Ga<sub>6</sub>NP<sub>4</sub>As [R3, No. 146]
functional: GFN1-xTB (tight binding)
cell volume per atom: 21.0 Å³/atom

ordered CuGa<sub>0.5</sub>Al<sub>0.5</sub>Se<sub>0.5</sub>S<sub>1.5</sub> [P1, No. 1]
functional: DFT-HSE06
electron effective mass: 0.21 m₀